Calculated properties

We ran rev-vdW-DF2 on CpH adsorbed on N-terminated ε-TaN(10-11) (remark: this method missed its lab check) and found that its chemisorption or physisorption energy (negative if bound) is -2.67 eV and its E_f (vs. CH4(g), H2(g)) is 3.33 eV.